## ordered KBr0.75Cl0.25 (#44)
MS0 results
enthalpy of mixing ΔH_mix from the P63/mmc end members KCl and KBr: 3.898 meV/atom

## Zr-Rh-Ag compound ZrRhAg2 (#139)
r²SCAN results
bulk resistivity × MFP, basal plane: 14.83 10⁻¹⁶ Ω m²
(ρλ)_c: 42.65 10⁻¹⁶ Ω m²

## magnesium vanadium sulfide (MgV2S6) (#12), +3% biaxial (001) strain at constant perpendicular cell length
r²SCAN+rVV10 results
calculated band-gap energy: 0.85 eV

## Ba-Hf-Ir-Al compound BaHfIrAl (#216)
GGA-PBEsol results
C11: 158.7 GPa
C12: 86.88 GPa
C44: -1.12 GPa
median ħω of optical transitions: 1.561 eV

## Ni-Pd-Cu compound Ni5PdCu2 (#139)
GGA-PBEsol results
v_t (polycrystal): 2.953 km s⁻¹
Debye temperature from elastic wave velocities: 440.1 K

## Sr4PbSe5 (I4/m)
mBEEF results
enthalpy of formation: -1.94 eV per atom

## Al3P2As (#8)
HSE06 results
calculated band-gap energy: 2.08 eV

## hexagonal La2O3, under biaxial strain of +1.6% in the (10-10) plane
GGA-PBEsol results
strain energy per atom: 2.759 meV/atom
average in-plane stress (tensile positive): 1.846 GPa